Computed values

[r²SCAN+U] CoAu2F8 (P21/c): K/μ = 1.73, P-wave velocity VP = 2.70 km s⁻¹, transverse elastic wave velocity vt = 1.54 km s⁻¹, Debye sound velocity vD = 1.72 km s⁻¹, Debye characteristic temperature = 212 K, κph,min = 0.55 W m⁻¹ K⁻¹
[DFT-r2SCAN] BaNbAsO6 (#149): K/μ = 2.49, P-wave velocity VP = 5.64 km s⁻¹, transverse elastic wave velocity vt = 2.88 km s⁻¹, Debye sound velocity vD = 3.23 km s⁻¹, Debye characteristic temperature = 393 K, κph,min = 1.1 W m⁻¹ K⁻¹